dissociative attachment process e + InBr3 → Br⁻ + InBr2 in the gas phase by CCSD(T)//ωB97X-D3(BJ) (remark: not checked against measurements) => 0 K thermochemical threshold energy -0.11 eV